First-principles data

LiUTa2N4 (P2/m) was studied in r2SCAN, where its density of states at the Fermi energy including spin-orbit interaction equals 0.34 per eV per atom.